{"formula": "C-type Dy2O3", "case": "Al on the Dy site (Al(Dy)), on the 8a site with 6 O neighbours at a mean 2.28 Å", "xc": "HSE", "remark": "this charge state isn't settled", "shortest Al–O bond length, q = +4 [Å]": 1.73, "displacement of Al from the lattice site in charge state +4 [Å]": 0.77}